Simulation summary

## Co₂F₃O (Imma)
r2SCAN+U shifted to the HSE06 gap results
refractive index n_a at 589 nm: 1.93
refractive index at 589 nm for light polarized along b: 1.69
refractive index n_c at 589 nm: 2.94